Relaxed structures from a DFT study of a Si dangling bond (backed by three Si) near the interface of HfO2 on Si(001)

They can include metastable forms and reference structures, such as a clean host or a free molecule. Learned potentials proposed many of the starting structures, and made any amorphous part.

A reaction's end (H5Hf39O90Si104, charge -1), relaxed in r2SCAN:
238
Lattice="10.8885 0 0 0 10.8885 0 -0.3885 -0.5417 31.6355" pbc="T T T"
O 1.315 9.33 0.179
O 1.166 4.14 0.277
Si 7.548 3.055 0.406
Si 7.619 8.333 0.356
Si 0.152 10.468 0.408
Si 5.333 10.657 0.438
Si 2.372 3.066 0.535
Si 5.927 4.88 0.685
Si 10.829 5.165 0.67
Si 2.373 8.191 0.696
Si 1.226 1.296 1.682
Si 9.305 9.451 1.667
Si 6.567 1.364 1.755
Si 9.234 3.942 1.846
Si 4.002 4.085 1.881
Si 6.699 6.739 1.873
Si 3.914 9.457 1.896
Si 1.126 6.714 1.971
Si 7.981 -0.032 3.062
Si 10.7 2.596 3.114
Si 2.543 -0.009 3.175
Si 5.22 2.61 3.229
Si 2.594 5.401 3.244
Si 5.287 8.075 3.212
Si 10.611 8.129 3.186
Si 8.063 5.415 3.256
Si 9.341 1.274 4.505
Si 1.183 3.988 4.505
Si 6.618 4.026 4.531
Si 1.141 9.498 4.506
Si 6.661 9.491 4.498
Si 3.876 1.299 4.607
Si 3.908 6.765 4.605
Si 9.369 6.768 4.629
Si 5.286 -0.068 5.895
Si 10.684 -0.057 5.903
Si 2.517 2.67 5.931
Si 7.995 2.66 5.876
Si 5.269 5.377 5.928
Si 10.756 5.376 5.906
Si 2.513 8.14 5.897
Si 7.981 8.143 5.919
Si 9.361 4.025 7.241
Si 1.153 1.31 7.269
Si 6.636 1.305 7.267
Si 3.895 4.028 7.294
Si 1.198 6.749 7.289
Si 6.626 6.769 7.266
Si 3.904 9.477 7.251
Si 9.342 9.479 7.296
Si 2.544 -0.044 8.598
Si 5.272 2.662 8.639
Si 10.704 2.682 8.629
Si 8.01 5.405 8.591
Si 5.249 8.111 8.623
Si 10.706 8.108 8.643
Si 7.984 -0.048 8.659
Si 2.554 5.398 8.67
Si 3.88 1.3 9.991
Si 9.357 1.332 9.999
Si 1.173 4.025 10.019
Si 6.653 4.063 9.957
Si 9.348 6.734 10.005
Si 3.93 6.757 10.024
Si 1.207 9.482 9.972
Si 6.594 9.469 10.004
Si -0.134 -0.025 11.325
Si 8.013 2.733 11.331
Si 7.941 8.071 11.345
Si 5.222 -0.054 11.366
Si 2.539 2.658 11.379
Si 5.303 5.38 11.364
Si 10.717 5.393 11.391
Si 2.558 8.135 11.353
Si 6.578 1.411 12.615
Si 9.35 9.478 12.575
Si 3.932 4.017 12.713
Si 1.235 6.757 12.714
Si 1.191 1.308 12.782
Si 9.36 4.044 12.783
Si 6.621 6.713 12.796
Si 3.878 9.47 12.779
Si 7.985 0.031 13.801
Si 10.686 8.136 13.952
Si 5.27 2.683 14.123
Si 2.643 5.402 14.084
Si 5.218 8.071 14.134
Si 2.541 -0.044 14.186
Si -0.128 2.713 14.158
Si 7.995 5.358 14.198
Si 6.682 9.581 15.148
Si 9.241 1.306 15.295
Si 9.466 6.756 15.409
Si 1.116 9.408 15.428
Si 1.309 4.082 15.507
Si 3.962 1.292 15.557
Si 6.592 4.013 15.601
Si 3.92 6.711 15.63
Si 8.114 8.335 16.435
Si 10.326 10.592 16.563
Si 5.554 -0.023 16.746
Si 0.336 5.854 16.717
Si 1.983 7.607 16.656
Si 7.684 2.285 16.779
Si 2.909 2.952 16.88
Si 5.14 5.196 17.104
O 9.178 9.477 17.2
O 6.639 1.099 17.319
O 6.978 7.643 17.328
O 4.026 4.009 17.557
O 10.585 0.42 18.023
H 8.385 2.829 17.968
O 5.005 9.888 17.96
H 2.173 8.034 18.06
O -0.018 5.41 18.228
O 2.332 2.309 18.264
O 5.722 5.754 18.53
Hf 5.974 8.001 19.037
Hf 9.224 10.238 19.317
O 7.716 8.985 19.4
Hf 0.996 1.406 19.468
O 1.678 10.302 19.544
O 3.913 7.901 19.582
Hf 3.685 10.014 19.714
O 10.571 2.845 19.779
O 8.58 6.151 19.849
O 8.084 0.911 19.885
O 4.341 1.075 19.922
O 5.983 3.024 20.044
Hf 10.118 4.865 19.982
Hf 3.949 3.182 20.227
O 10.112 8.753 20.314
O 2.489 4.573 20.484
Hf 6.837 4.96 20.462
O 5.498 9.739 20.627
O 8.512 3.783 20.676
O 6.519 7.128 20.742
O 10.487 0.386 20.784
Hf 6.251 0.905 20.787
O 2.092 1.985 21.065
O 4.822 5.072 21.065
Hf 3.35 6.636 21.153
Hf 8.379 7.863 21.179
Hf 9.214 2.013 21.396
O 0.357 5.299 21.546
Hf 0.868 9.597 21.485
O 1.534 7.664 21.578
O 2.963 10.082 21.639
O 7.646 9.911 21.878
O 7.316 1.944 22.202
O 4.049 2.897 22.248
Hf 1.673 3.834 22.293
O 4.435 7.689 22.341
O 9.153 6.375 22.419
O 6.912 4.95 22.508
O 5.242 0.481 22.65
O -0.215 2.848 22.553
Hf 3.195 0.877 22.766
Hf 5.709 9.142 22.778
O 3.041 5.456 22.94
O 10.216 8.766 22.867
Hf 0.179 6.79 23.009
O 1.102 -0.198 23.247
Hf 5.02 4.554 23.242
O 7.429 7.983 23.24
O 9.246 0.787 23.395
O 2.049 2.293 23.688
Hf 8.638 9.778 23.725
Hf 7.86 6.027 24.029
Hf 0.218 1.512 24.096
Hf 6.795 1.501 24.124
O 0.875 5.068 24.068
O 1.657 7.763 24.342
O 5.955 3.247 24.41
O 6.707 10.372 24.412
O 3.317 -0.213 24.515
O 5.757 6.017 24.515
O 9.955 6.686 24.844
O 4.987 8.631 24.771
Hf 2.629 6.025 24.975
O 3.688 4.286 25.111
O 8.567 4.446 25.223
Hf 1.666 9.602 25.286
O 0.26 2.895 25.54
O 5.167 1.337 25.649
O 8.869 9.647 25.715
O 0.729 0.432 25.792
O 8.014 1.54 25.772
Hf 10.545 4.845 25.789
O 7.678 7.079 25.836
Hf 4.764 10.293 25.961
Hf 5.703 7.28 26.103
Hf 4.421 3.021 26.424
O 3.689 6.881 26.484
O 1.438 5.718 26.569
Hf 9.432 7.804 26.584
O 0.363 8.746 26.723
O 3.037 9.53 26.805
Hf 7.839 3.308 26.872
O 5.99 4.207 26.892
O 6.231 9.199 27.069
Hf 8.03 -0.129 27.347
O 2.514 2.729 27.323
Hf 0.495 1.86 27.364
O 9.812 3.432 27.363
O 9.91 6.033 27.522
O 9.833 0.539 27.871
O 4.53 0.307 28.01
O 7.138 1.708 28.046
O 6.148 6.735 28.107
Hf 2.434 6.754 28.164
O 8.937 8.939 28.219
O 1.453 0.262 28.548
O 4.748 2.955 28.706
O 7.866 4.354 28.744
O 3.725 5.302 28.653
Hf -0.048 9.755 28.702
Hf 5.893 4.891 28.897
Hf 3.134 9.988 28.881
Hf 10.128 4.676 29.039
O 1.619 8.512 29.031
O 0.549 3.027 29.086
Hf 2.521 3.664 29.125
O 4.264 8.316 29.118
O 6.933 -0.469 29.212
O 1.254 5.421 29.181
Hf 6.271 8.472 29.192
Hf 5.732 1.206 29.361
O 7.45 7.334 30.45
O 10.231 10.261 30.525
O 4.345 -0.21 30.618
O 2.686 2.409 30.697
O 5.335 4.873 30.795
H 4.392 2.1 30.947
O 9.794 5.163 30.925
H 5.136 2.15 31.169
H 2.639 6.986 31.168
O 6.03 8.94 31.557

A reaction's end (H5Hf39O90Si104, charge -1), relaxed in r2SCAN:
238
Lattice="10.8885 0 0 0 10.8885 0 -0.3885 -0.5417 31.6355" pbc="T T T"
O 1.338 9.411 0.194
Si 5.424 0.015 0.268
O 1.205 4.185 0.301
Si 7.589 8.447 0.356
Si 0.164 10.537 0.407
Si 2.427 3.12 0.571
Si 0.009 5.248 0.667
Si 2.436 8.315 0.735
Si 7.511 3.245 0.842
Si 5.868 5.005 0.754
Si 1.24 1.371 1.698
Si 9.299 9.541 1.676
Si 4.001 9.64 1.835
Si 6.518 1.424 1.917
Si 6.682 6.869 1.906
Si 9.335 4.129 1.994
Si 3.992 4.165 1.955
Si 1.16 6.82 1.974
Si 8.002 0.036 3.13
Si 2.573 0.066 3.174
Si 10.743 2.669 3.175
Si 5.266 8.212 3.221
Si 10.618 8.215 3.193
Si 5.216 2.737 3.347
Si 2.591 5.504 3.286
Si 8.052 5.566 3.326
Si 1.159 9.584 4.514
Si 6.665 9.564 4.544
Si 9.358 1.358 4.551
Si 1.206 4.073 4.555
Si 6.635 4.145 4.607
Si 3.918 6.874 4.628
Si 3.864 1.372 4.653
Si 9.387 6.884 4.68
Si 5.289 0.01 5.931
Si 10.704 0.016 5.932
Si 8.007 2.743 5.918
Si 10.758 5.456 5.94
Si 2.512 8.223 5.924
Si 2.527 2.749 5.984
Si 5.268 5.488 5.974
Si 7.986 8.232 5.972
Si 1.161 1.379 7.308
Si 6.641 1.38 7.3
Si 3.908 4.109 7.331
Si 9.371 4.1 7.28
Si 1.205 6.824 7.319
Si 6.636 6.852 7.314
Si 3.907 9.549 7.283
Si 9.356 9.561 7.333
Si 2.549 0.02 8.633
Si 8.012 5.47 8.627
Si 7.987 0.023 8.69
Si 5.276 2.732 8.672
Si 10.708 2.745 8.663
Si 2.555 5.465 8.701
Si 5.249 8.184 8.66
Si 10.708 8.174 8.675
Si 3.886 1.361 10.02
Si 9.36 1.393 10.03
Si 1.179 4.084 10.048
Si 6.66 4.121 9.99
Si 9.353 6.794 10.036
Si 1.213 9.54 10.001
Si 6.599 9.534 10.034
Si 3.934 6.817 10.053
Si -0.135 0.025 11.35
Si 5.221 -0.001 11.394
Si 2.538 2.71 11.408
Si 8.013 2.784 11.361
Si 5.302 5.43 11.39
Si 10.716 5.442 11.418
Si 7.939 8.122 11.373
Si 2.556 8.184 11.379
Si 6.579 1.456 12.639
Si 9.353 9.522 12.599
Si 3.936 4.062 12.738
Si 1.238 6.797 12.738
Si 1.19 1.351 12.806
Si 9.362 4.087 12.807
Si 6.62 6.756 12.821
Si 3.877 9.512 12.801
Si 7.983 0.07 13.82
Si 10.681 8.166 13.971
Si 5.266 2.715 14.144
Si 2.642 5.437 14.109
Si 2.534 -0.011 14.203
Si -0.134 2.748 14.183
Si 7.991 5.39 14.219
Si 5.209 8.105 14.154
Si 6.68 9.61 15.155
Si 9.236 1.336 15.319
Si 9.468 6.776 15.427
Si 1.115 9.431 15.441
Si 1.31 4.107 15.527
Si 3.96 1.315 15.57
Si 6.593 4.034 15.617
Si 3.919 6.74 15.657
Si 8.097 8.343 16.436
Si 10.313 10.602 16.565
Si 0.336 5.872 16.739
Si 1.977 7.632 16.676
Si 5.547 -0.012 16.755
Si 7.674 2.301 16.805
Si 2.905 2.964 16.897
Si 5.139 5.205 17.113
O 9.164 9.485 17.198
O 6.626 1.115 17.335
O 6.951 7.641 17.309
O 4.025 4.019 17.571
O 10.575 0.411 18.03
H 8.366 2.844 18
O 4.994 9.882 17.95
H 2.155 8.069 18.078
O -0.01 5.404 18.244
O 2.346 2.309 18.285
O 5.737 5.741 18.54
Hf 5.98 7.965 19.048
Hf 9.223 10.199 19.319
O 7.732 8.928 19.392
Hf 0.995 1.369 19.463
O 1.674 10.267 19.524
O 3.913 7.855 19.566
Hf 3.678 9.965 19.696
O 10.568 2.805 19.773
O 8.571 6.098 19.834
O 8.074 0.864 19.886
O 4.325 1.029 19.921
O 5.978 2.974 20.029
Hf 10.114 4.818 19.982
Hf 3.939 3.135 20.203
O 10.125 8.705 20.294
O 2.486 4.524 20.474
Hf 6.837 4.913 20.456
O 5.504 9.692 20.6
O 8.507 3.731 20.672
O 10.485 0.342 20.778
Hf 6.236 0.871 20.777
O 6.527 7.089 20.756
O 4.821 5.021 21.047
O 2.081 1.934 21.064
Hf 3.337 6.579 21.131
Hf 8.398 7.808 21.176
Hf 9.207 1.964 21.396
O 0.364 5.237 21.543
Hf 0.864 9.54 21.467
O 1.529 7.605 21.561
O 2.955 10.022 21.618
O 7.665 9.826 21.861
O 7.308 1.889 22.203
O 4.04 2.841 22.225
Hf 1.676 3.772 22.289
O 4.427 7.629 22.313
O 9.156 6.297 22.403
O 6.911 4.868 22.499
O 5.237 0.416 22.632
O -0.219 2.794 22.551
Hf 3.193 0.814 22.746
Hf 5.722 9.06 22.75
O 10.211 8.692 22.847
O 3.04 5.402 22.924
Hf 0.181 6.722 23.001
O 1.085 -0.258 23.226
Hf 5.011 4.49 23.218
O 7.442 7.907 23.241
O 9.241 0.727 23.39
O 2.051 2.226 23.679
Hf 8.64 9.711 23.712
Hf 7.868 5.944 24.019
Hf 6.787 1.427 24.124
Hf 0.217 1.451 24.088
O 0.881 4.997 24.062
O 1.651 7.687 24.325
O 5.896 3.155 24.405
O 6.706 10.297 24.382
O 3.3 -0.283 24.488
O 5.767 5.932 24.494
O 4.984 8.533 24.726
O 9.956 6.607 24.834
Hf 2.628 5.962 24.966
O 3.673 4.216 25.079
O 8.573 4.36 25.229
Hf 1.638 9.527 25.267
O 0.274 2.83 25.538
O 5.179 1.234 25.65
O 8.85 9.557 25.699
O 0.726 0.372 25.777
O 8.011 1.471 25.766
Hf 10.554 4.773 25.786
O 7.685 6.978 25.832
Hf 4.733 10.184 25.921
Hf 5.709 7.195 26.081
Hf 4.438 2.949 26.363
O 3.714 6.773 26.478
O 1.446 5.656 26.567
Hf 9.431 7.721 26.579
O 0.335 8.694 26.693
O 3.004 9.397 26.752
Hf 7.865 3.223 26.902
O 6.002 4.102 26.893
O 6.197 9.076 27.018
Hf 8.03 -0.201 27.311
O 2.557 2.638 27.317
Hf 0.52 1.787 27.359
O 9.844 3.36 27.379
O 9.925 5.954 27.526
O 9.828 0.468 27.847
O 4.481 0.157 27.941
O 7.148 1.628 28.055
O 6.171 6.63 28.096
Hf 2.472 6.678 28.165
O 8.939 8.857 28.209
O 1.436 0.179 28.519
O 3.758 5.217 28.663
Hf -0.081 9.686 28.703
O 4.77 2.863 28.764
O 7.875 4.254 28.767
Hf 5.906 4.793 28.898
Hf 3.079 9.88 28.865
Hf 10.198 4.608 29.043
O 1.57 8.415 29.009
O 0.6 2.937 29.099
Hf 2.58 3.571 29.138
O 4.227 8.197 29.076
Hf 6.24 8.374 29.146
O 6.91 10.298 29.088
O 1.296 5.339 29.186
Hf 5.659 1.049 29.266
O 7.42 7.348 30.485
O 10.219 10.276 30.518
O 4.069 -0.254 30.558
O 2.821 2.462 30.785
O 5.405 4.834 30.813
O 9.819 5.149 30.912
H 7.428 2.406 31.028
H 6.067 0.582 31.084
H 2.671 7.069 31.211
O 6.03 9.054 31.509

A reaction's end (H5Hf39O90Si104, charge -1), relaxed in r2SCAN:
238
Lattice="10.8885 0 0 0 10.8885 0 -0.3885 -0.5417 31.6355" pbc="T T T"
H 8.489 0.789 0.205
O 1.319 9.26 0.188
O 1.142 4.097 0.269
Si 7.302 3.082 0.37
Si 7.599 8.343 0.377
Si 0.177 10.413 0.407
Si 5.328 10.681 0.447
Si 2.384 3.056 0.533
Si 5.797 4.933 0.682
Si 10.807 5.127 0.66
Si 2.377 8.13 0.713
Si 1.216 1.277 1.662
Si 9.303 9.44 1.679
Si 6.501 1.369 1.794
Si 9.136 3.911 1.752
Si 3.941 4.099 1.918
Si 6.652 6.748 1.879
Si 3.896 9.451 1.881
Si 1.091 6.678 1.984
Si 7.961 -0.032 3.067
Si 10.635 2.58 3.056
Si 2.519 -0.024 3.167
Si 8.022 5.391 3.221
Si 5.257 8.085 3.221
Si 10.588 8.107 3.193
Si 5.173 2.628 3.255
Si 2.544 5.396 3.281
Si 9.319 1.272 4.502
Si 1.119 3.964 4.491
Si 6.593 4.027 4.538
Si 1.12 9.484 4.505
Si 6.637 9.491 4.503
Si 3.838 1.288 4.61
Si 9.332 6.738 4.613
Si 3.879 6.769 4.614
Si 5.26 -0.069 5.899
Si 10.663 -0.064 5.897
Si 2.469 2.657 5.923
Si 7.972 2.657 5.876
Si 5.243 5.379 5.932
Si 10.718 5.36 5.904
Si 2.488 8.138 5.908
Si 7.955 8.126 5.91
Si 9.332 4.017 7.249
Si 1.125 1.298 7.275
Si 6.612 1.302 7.267
Si 3.86 4.02 7.282
Si 1.169 6.738 7.284
Si 6.602 6.765 7.27
Si 3.882 9.474 7.258
Si 9.319 9.467 7.285
Si 2.523 -0.048 8.604
Si 5.244 2.66 8.634
Si 10.68 2.674 8.634
Si 7.985 5.402 8.596
Si 5.228 8.109 8.627
Si 10.683 8.102 8.64
Si 7.963 -0.057 8.653
Si 2.529 5.391 8.666
Si 3.861 1.298 9.993
Si 9.334 1.322 9.999
Si 1.153 4.019 10.019
Si 6.628 4.058 9.957
Si 9.328 6.731 10.006
Si 3.908 6.751 10.022
Si 1.187 9.475 9.972
Si 6.576 9.466 10.005
Si 10.737 -0.031 11.326
Si 7.992 2.729 11.329
Si 7.924 8.069 11.348
Si 5.206 -0.056 11.367
Si 2.522 2.656 11.381
Si 5.283 5.377 11.365
Si 10.7 5.39 11.391
Si 2.541 8.13 11.353
Si 6.563 1.408 12.618
Si 9.334 9.474 12.578
Si 3.916 4.014 12.715
Si 1.22 6.752 12.716
Si 1.175 1.303 12.783
Si 9.343 4.04 12.781
Si 6.604 6.71 12.796
Si 3.863 9.466 12.779
Si 7.974 0.03 13.804
Si 10.674 8.133 13.954
Si 5.257 2.682 14.125
Si 2.63 5.4 14.086
Si 5.206 8.071 14.136
Si 2.529 -0.046 14.186
Si -0.141 2.711 14.158
Si 7.982 5.357 14.198
Si 6.672 9.579 15.151
Si 9.231 1.305 15.298
Si 9.456 6.753 15.412
Si 1.106 9.406 15.428
Si 1.298 4.079 15.508
Si 3.953 1.289 15.558
Si 6.581 4.013 15.601
Si 3.91 6.71 15.633
Si 8.109 8.336 16.438
Si 10.321 10.594 16.566
Si 5.547 -0.023 16.748
Si 0.328 5.852 16.718
Si 1.974 7.606 16.659
Si 7.676 2.286 16.781
Si 2.903 2.951 16.881
Si 5.134 5.197 17.107
O 9.173 9.479 17.204
O 6.631 1.101 17.323
O 6.974 7.644 17.333
O 4.021 4.008 17.56
O 10.587 0.419 18.027
H 8.376 2.832 17.969
O 5.002 9.889 17.965
H 2.164 8.032 18.064
O -0.019 5.408 18.231
O 2.329 2.307 18.264
O 5.72 5.754 18.533
Hf 5.977 8.004 19.043
Hf 9.228 10.238 19.323
O 7.72 8.986 19.405
Hf 1 1.405 19.473
O 3.916 7.905 19.588
O 1.684 10.304 19.551
Hf 3.691 10.019 19.72
O 10.577 2.846 19.788
O 8.091 0.914 19.89
O 4.346 1.08 19.929
O 8.585 6.153 19.853
O 5.991 3.026 20.048
Hf 10.123 4.867 19.987
Hf 3.956 3.186 20.232
O 10.119 8.754 20.319
O 2.498 4.577 20.49
Hf 6.844 4.963 20.464
O 5.505 9.743 20.631
O 8.518 3.785 20.682
O 6.525 7.13 20.746
O 10.493 0.386 20.793
Hf 6.258 0.911 20.791
O 2.1 1.991 21.069
O 4.831 5.075 21.07
Hf 3.359 6.64 21.159
Hf 8.385 7.865 21.185
Hf 9.224 2.016 21.403
Hf 0.875 9.599 21.492
O 0.364 5.3 21.552
O 1.542 7.666 21.582
O 2.969 10.087 21.645
O 7.658 9.911 21.881
O 7.327 1.947 22.207
O 4.06 2.9 22.254
Hf 1.68 3.836 22.298
O 4.443 7.695 22.348
O 9.161 6.378 22.424
O 6.922 4.96 22.51
O -0.206 2.849 22.564
O 5.254 0.485 22.653
Hf 3.209 0.882 22.768
Hf 5.718 9.148 22.785
O 3.052 5.458 22.945
O 10.225 8.768 22.871
Hf 0.187 6.793 23.013
Hf 5.034 4.557 23.247
O 7.438 7.986 23.248
O 1.111 -0.199 23.259
O 9.255 0.794 23.408
O 2.059 2.295 23.692
Hf 8.649 9.782 23.73
Hf 7.868 6.029 24.035
Hf 0.232 1.512 24.109
Hf 6.816 1.514 24.134
O 0.887 5.069 24.072
O 1.67 7.764 24.344
O 5.986 3.264 24.412
O 6.723 10.383 24.418
O 3.337 -0.206 24.517
O 5.763 6.024 24.523
O 9.965 6.685 24.846
O 5.002 8.644 24.776
Hf 2.642 6.027 24.973
O 3.701 4.284 25.118
O 8.58 4.449 25.236
Hf 1.695 9.607 25.287
O 5.18 1.358 25.647
O 0.285 2.896 25.555
O 8.893 9.652 25.717
O 0.753 0.43 25.803
O 8.027 1.549 25.789
Hf 10.556 4.843 25.792
O 7.688 7.081 25.843
Hf 4.79 10.311 25.967
Hf 5.712 7.292 26.108
Hf 4.433 3.033 26.44
O 3.694 6.897 26.48
O 1.449 5.713 26.57
Hf 9.442 7.805 26.584
O 0.387 8.733 26.722
O 3.065 9.548 26.811
Hf 7.852 3.32 26.897
O 5.998 4.21 26.918
O 6.256 9.213 27.067
Hf 8.055 -0.116 27.352
Hf 0.525 1.864 27.381
O 2.555 2.722 27.353
O 9.832 3.432 27.378
O 9.933 6.036 27.525
O 9.861 0.541 27.879
O 4.558 0.333 28.011
O 7.172 1.723 28.071
O 6.154 6.748 28.112
Hf 2.428 6.738 28.152
O 8.956 8.938 28.218
O 1.48 0.269 28.555
O 3.74 5.295 28.614
Hf -0.003 9.743 28.674
O 4.787 2.965 28.775
O 7.878 4.369 28.76
Hf 5.906 4.912 28.924
Hf 3.176 10.014 28.883
Hf 10.167 4.68 29.042
O 1.671 8.513 29.021
O 0.59 3.024 29.099
O 6.966 -0.451 29.209
Hf 2.569 3.655 29.165
O 1.279 5.419 29.199
O 4.326 8.381 29.173
Hf 6.319 8.488 29.196
Hf 5.759 1.234 29.385
O 7.453 7.338 30.476
O 10.301 10.195 30.507
O 4.396 -0.094 30.642
O 2.786 2.441 30.745
O 5.257 4.971 30.799
O 9.806 5.167 30.916
H 8.359 0.006 31.183
H 2.651 6.916 31.194
O 6.039 8.975 31.566

A reaction's end (H5Hf39O90Si104, charge -1), relaxed in HSE06:
238
Lattice="10.8885 0 0 0 10.8885 0 -0.3885 -0.5417 31.6355" pbc="T T T"
O 1.332 9.412 0.228
Si 5.426 0.016 0.282
O 1.192 4.177 0.337
Si 7.586 8.456 0.375
Si 0.162 10.541 0.419
Si 2.42 3.123 0.592
Si 0.003 5.248 0.682
Si 5.867 5.009 0.773
Si 2.428 8.319 0.766
Si 7.503 3.251 0.875
Si 1.234 1.374 1.716
Si 9.296 9.549 1.69
Si 3.998 9.648 1.849
Si 6.508 1.424 1.93
Si 6.677 6.876 1.92
Si 9.33 4.137 2.015
Si 3.987 4.17 1.97
Si 1.151 6.82 1.994
Si 7.996 0.04 3.141
Si 2.568 0.07 3.188
Si 10.738 2.672 3.187
Si 5.259 8.216 3.233
Si 10.609 8.219 3.205
Si 2.586 5.506 3.3
Si 8.045 5.575 3.338
Si 5.208 2.739 3.358
Si 1.153 9.586 4.521
Si 9.351 1.362 4.559
Si 1.201 4.075 4.565
Si 6.629 4.148 4.611
Si 3.912 6.878 4.637
Si 6.66 9.568 4.552
Si 3.857 1.377 4.665
Si 9.38 6.889 4.692
Si 5.283 0.012 5.936
Si 10.697 0.018 5.935
Si 7.999 2.746 5.922
Si 10.752 5.458 5.944
Si 2.504 8.225 5.929
Si 2.52 2.752 5.991
Si 5.262 5.489 5.977
Si 7.978 8.236 5.98
Si 1.153 1.38 7.309
Si 6.634 1.383 7.3
Si 3.901 4.112 7.334
Si 9.364 4.102 7.279
Si 1.198 6.826 7.32
Si 6.628 6.853 7.315
Si 3.901 9.551 7.283
Si 9.35 9.565 7.336
Si 2.541 0.021 8.63
Si 8.005 5.471 8.624
Si 7.979 0.026 8.688
Si 5.269 2.733 8.67
Si 10.699 2.746 8.66
Si 2.548 5.467 8.7
Si 5.241 8.185 8.657
Si 10.701 8.175 8.673
Si 3.879 1.361 10.014
Si 9.353 1.394 10.025
Si 1.171 4.084 10.041
Si 6.653 4.122 9.984
Si 3.926 6.819 10.048
Si 9.346 6.795 10.03
Si 1.205 9.541 9.995
Si 6.591 9.535 10.027
Si 10.745 0.025 11.34
Si 5.213 -0.002 11.385
Si 2.529 2.708 11.395
Si 8.006 2.786 11.352
Si 5.294 5.431 11.38
Si 10.708 5.442 11.408
Si 7.93 8.122 11.361
Si 2.548 8.185 11.37
Si 6.572 1.456 12.625
Si 9.343 9.52 12.585
Si 3.926 4.059 12.719
Si 1.23 6.796 12.725
Si 1.181 1.35 12.793
Si 9.354 4.087 12.796
Si 6.613 6.757 12.806
Si 3.869 9.512 12.79
Si 7.974 0.067 13.803
Si 10.671 8.164 13.953
Si 5.256 2.716 14.122
Si 2.632 5.434 14.087
Si 5.201 8.103 14.137
Si 2.524 -0.012 14.188
Si -0.141 2.746 14.166
Si 7.983 5.392 14.201
Si 6.669 9.609 15.14
Si 9.231 1.331 15.299
Si 9.458 6.779 15.41
Si 1.103 9.427 15.42
Si 3.952 1.316 15.545
Si 1.302 4.107 15.505
Si 6.581 4.037 15.591
Si 3.91 6.732 15.628
Si 8.09 8.349 16.421
Si 1.968 7.622 16.643
Si 10.305 10.597 16.554
Si 5.534 -0.007 16.735
Si 0.324 5.867 16.717
Si 7.662 2.302 16.768
Si 2.897 2.963 16.873
Si 5.129 5.205 17.091
O 9.156 9.487 17.186
O 6.614 1.122 17.297
O 6.947 7.66 17.301
O 4.016 4.019 17.534
O 4.982 9.903 17.939
O 10.576 0.398 18.019
H 8.352 2.841 17.964
H 2.163 8.055 18.044
O -0.028 5.399 18.218
O 2.333 2.301 18.25
O 5.725 5.743 18.515
Hf 5.983 7.963 19.045
Hf 9.226 10.195 19.313
O 7.74 8.916 19.396
Hf 1.002 1.368 19.45
O 1.683 10.272 19.52
O 3.917 7.866 19.563
Hf 3.688 9.972 19.698
O 10.572 2.799 19.769
O 8.58 6.088 19.847
O 8.077 0.852 19.893
O 4.331 1.036 19.938
Hf 10.121 4.81 19.969
O 5.98 2.973 20.052
Hf 3.946 3.14 20.226
O 10.124 8.71 20.299
O 2.497 4.534 20.483
Hf 6.846 4.908 20.471
O 5.513 9.698 20.595
O 8.517 3.726 20.667
O 6.534 7.076 20.741
O 10.493 0.342 20.764
Hf 6.24 0.871 20.787
O 2.091 1.95 21.049
O 4.828 5.021 21.057
Hf 3.345 6.584 21.135
Hf 8.398 7.803 21.175
Hf 9.215 1.959 21.392
O 0.361 5.236 21.537
Hf 0.866 9.541 21.464
O 1.532 7.606 21.563
O 2.953 10.028 21.613
O 7.665 9.815 21.868
O 7.322 1.875 22.215
O 4.037 2.848 22.237
Hf 1.676 3.777 22.289
O 4.437 7.636 22.31
O 9.161 6.305 22.413
O -0.213 2.789 22.547
O 6.916 4.864 22.509
O 5.237 0.415 22.636
Hf 3.189 0.811 22.746
O 10.221 8.694 22.848
Hf 5.728 9.063 22.758
O 3.046 5.413 22.926
Hf 0.183 6.725 23
O 1.098 -0.253 23.223
Hf 5.012 4.498 23.226
O 7.445 7.904 23.24
O 9.262 0.715 23.387
O 2.05 2.227 23.67
Hf 8.644 9.709 23.711
Hf 7.876 5.945 24.028
Hf 6.777 1.425 24.133
Hf 0.223 1.453 24.086
O 0.887 5.003 24.062
O 1.65 7.69 24.329
O 5.875 3.149 24.416
O 6.717 10.298 24.376
O 3.308 -0.288 24.49
O 5.784 5.929 24.503
O 5 8.533 24.735
O 9.961 6.602 24.839
Hf 2.626 5.968 24.967
O 3.68 4.23 25.076
O 8.581 4.36 25.245
Hf 1.645 9.533 25.268
O 0.277 2.828 25.541
O 5.181 1.226 25.66
O 8.854 9.551 25.7
O 0.738 0.377 25.773
O 8.005 1.47 25.769
Hf 10.56 4.771 25.791
O 7.695 6.981 25.836
Hf 4.736 10.178 25.929
Hf 5.721 7.191 26.091
Hf 4.448 2.956 26.348
O 3.719 6.775 26.477
O 1.455 5.659 26.57
Hf 9.445 7.722 26.578
O 0.34 8.703 26.694
O 3.009 9.405 26.755
Hf 7.879 3.218 26.92
O 6.011 4.083 26.911
O 6.196 9.064 27.026
Hf 8.049 -0.206 27.318
O 2.579 2.638 27.32
Hf 0.537 1.786 27.358
O 9.862 3.366 27.387
O 9.94 5.954 27.53
O 9.846 0.468 27.847
O 4.499 0.142 27.951
O 7.172 1.616 28.069
O 6.175 6.622 28.108
Hf 2.489 6.672 28.169
O 8.96 8.862 28.206
O 1.449 0.177 28.521
O 3.773 5.206 28.662
Hf -0.066 9.689 28.706
O 4.785 2.851 28.793
O 7.882 4.247 28.771
Hf 5.912 4.779 28.915
Hf 3.09 9.878 28.866
Hf 10.223 4.61 29.048
O 1.583 8.413 29.004
O 0.621 2.941 29.092
Hf 2.599 3.564 29.146
O 4.228 8.191 29.08
O 6.922 10.284 29.087
O 1.318 5.333 29.191
Hf 6.24 8.368 29.153
Hf 5.678 1.037 29.274
O 7.416 7.362 30.505
O 10.239 10.273 30.526
O 4.096 -0.25 30.56
O 2.806 2.472 30.808
O 5.414 4.825 30.831
O 9.835 5.14 30.916
H 6.099 0.589 31.097
H 7.436 2.421 31.065
H 2.659 7.075 31.242
O 6.03 9.06 31.534
